DFT results

Task: estimate the r2SCAN on r2SCAN+rVV10 geometries result for a surface O atom (bonded to 2 W; 2.2 Å below the surface's top heavy atom; one of 8 alike) of bare monoclinic WO3(001).
Answer: ground-state partial charge on O from Bader analysis -1.09 e, QTAIM charge of O in the presence of the core hole, including the hole's charge -0.70 e and full span of initial-state O 1s XPS shifts within the set of like atoms (highest − lowest) 0.07 eV

Task: estimate the harmonic transition-state theory on rev-vdW-DF2 result for the reaction CH3CH(CH3)CH2CH(CH3)CH3* → CH3CH(CH3)CH2C(CH3)CH3* + H* on Ru(10-11) (remark: this method missed its lab check on barriers).
Answer: log10 of the forward rate coefficient in s⁻¹ at 200 °C 7.0, log10 of the forward rate coefficient in s⁻¹ at 300 °C 8.0, log10 of the forward rate coefficient in s⁻¹ at 400 °C 8.7, log10 k_b (s⁻¹ per site, unit coverages) at 300 °C 6.6 and reactive sticking coefficient at 300 °C (log10) -1.9

Q: What does DFT-HSE06 give for a Hf vacancy defect complexed with an O vacancy defect in ZrHfO4 (Pc, monoclinic) (polar orthorhombic phase, Hf and Zr in alternate (001) planes, charge -1, spin 1/2, on the O site with 2 Hf and 1 Zr at a mean 2.11 Å, about C1 symmetry, nucleus: O with 2 Zr at 2.10 Å, 1 O at 2.22 Å and 1 Hf at 2.70 Å, with the most spin) (remark: this charge is never the stable one)?
A: The isotropic hyperfine interaction with the oxygen-17 nucleus is -43.0 MHz, the b(¹⁷O) in A∥ = a + 2b is -107 MHz, the nuclear quadrupole coupling constant of ¹⁷O is -11.1 MHz, the η_Q is 0.22, the net spin within the atom's Voronoi cell is 0.689 electrons and the s contribution to the site's PAW-sphere spin magnetisation is 0.010 electrons.

Task: estimate the HSE06 on r2SCAN geometries result for an H atom (neighbours Zn at 1.85 Å (which has 3 O), In at 1.86 Å (4 O); nearest O at 2.73 and 2.97 Å) at an O vacancy holding one H (charge +1; as H on metal; the missing O was bonded to 1 In and 2 Zn; nearest metals In at 1.9 Å, Zn at 2.2 Å, Zn at 2.3 Å, Zn at 3.3 Å and In at 4.1 Å) in low-density amorphous structure of InGaZnO4 at 5.24 grams per cubic centimetre (remark: such values missed their lab check, which had only other elements; a learned potential made the glass; includes a lasting rearrangement of the glass).
Answer: NQCC C_Q for ²H 0.062 MHz and asymmetry parameter η of the electric field gradient tensor 0.11

Task: estimate the DFT-PBEsol result for rutile TiO2 with 4 La for Ti and 2 O vacancies in 8 formula units (lowest arrangement found, stress-free, space group Cc, the ideal rutile cell's axes a ≤ b) (remark: the same calculation in r2SCAN+rVV10 missed its lab check; the rutile cell is probably only metastable; the rutile cell is partly reconstructed; undoped rutile TiO2 comes out much too soft).
Answer: ω_soft (E ∥ a) 122 cm^-1, soft phonon frequency for polarization along b 122 cm^-1, soft phonon frequency for polarization along c 141 cm^-1, soft-mode fraction of the ionic dielectric constant along a 0.16, proportion of the ionic dielectric response along b arising from the soft phonon 0.16 and c-axis soft-mode contribution normalized to the c-axis ionic dielectric constant 0.19

Task: estimate the a collision-limit estimate on r2SCAN-D4//PBE0-D3(BJ) result for the gas-phase reaction MgClI → MgCl + I (remark: not checked against measurements).
Answer: log₁₀ of the upper-bound high-pressure-limit rate coefficient in s⁻¹ at 200 °C -19.3, log₁₀ of the upper-bound high-pressure-limit rate coefficient in s⁻¹ at 300 °C -13.1 and log₁₀ of the upper-bound high-pressure-limit rate coefficient in s⁻¹ at 400 °C -8.8

Q: What does DFT-r2SCAN give for a Zn atom (bonded to 4 O; 2.31 Å from the defect) at interstitial H (charge -1; as a hydroxyl; nearest metals Zn at 2.3 Å, Ga at 2.5 Å, In at 2.5 Å, Zn at 2.7 Å and Ga at 2.8 Å) in amorphous 4:1:1 indium-gallium-zinc oxide (remark: not checked against measurements; a learned potential made the glass; it may ionize in a larger cell; metals trap two of the electrons, and in HSE06 such forms are almost never as stable as charge +1; without the cell's charged background, about 0.2 eV higher per unit of positive charge; with the core hole its sign may differ)?
A: The initial-state ΔBE(Zn 1s) vs. the Zn mean in the defect-free film is 0.36 eV and the initial-state Zn 1s core-level binding energy shift relative to the same atom in the defect-free structure is 0.00 eV.

Task: estimate the rev-vdW-DF2//r2SCAN+rVV10 result for the reaction GaCl(g) → GaCl* (adsorption of a growth species) on clean AlN(11-20) slab (1.07 nm² supercell) (remark: not checked against measurements).
Answer: adsorption energy (negative if bound) -2.01 eV